First-principles data

formula & space group & case & functional & surface energy σ [J m⁻²] \\
\hline
La5Al2 & Ibam & (021) surface & r²SCAN & 0.8 \\
(1 1 0) MgCdSeS surface & Pca2$_1$ & - & r²SCAN & 0.5 \\